{"compound": "α-cristobalite SiO2(101) with 4.9 single silanols per nm²", "system": "gain peak (mostly the O-H stretch of weakly hydrogen-bonded OH bonded to Si; the lower in wavenumber of 2 such) in the infrared difference spectrum (after less before, reacting groups only, field normal to the surface, 20 cm-1 line width) of the step O-H* + HfBr4 → O-HfBr3* + HBr, 1.6 nm² cell", "method": "r2SCAN+rVV10", "remark": "not checked against measurements; the product may have lower forms", "ΔIIR gained per cell (equal-height single line) [km/mol]": 110}
{"compound": "clean (2 × 1) Si(001) surface", "system": "gain peak (mostly the Si-H stretch of SiH bonded to three Si) in the infrared difference spectrum (after less before, reacting groups only, field normal to the surface, 20 cm-1 line width) of the step SiH3CH3(g) → SiH2CH3* + H* (at the two atoms of one dimer (bare Si and bare Si)), in-plane cell area of 2.4 nm²", "method": "r2SCAN+rVV10", "remark": "not checked against measurements; this method's intensities are noisy on Si and Ge, and weak ones by twofold or more; the product may have lower forms", "ΔIIR gained per cell (equal-height single line) [km/mol]": 15}
{"compound": "adsorbate-free β-Si3N4(0001) surface", "system": "gain peak (mostly the umbrella of CH3 bonded to C) in the infrared difference spectrum (after less before, reacting groups only, field normal to the surface, 20 cm-1 line width) of the step Hf(NEtMe)4 → Hf(NEtMe)3* + NEtMe*, in-plane cell area of 1.5 nm²", "method": "r2SCAN+rVV10", "remark": "not checked against measurements; the product may have lower forms", "ΔIIR gained per cell (equal-height single line) [km/mol]": 28}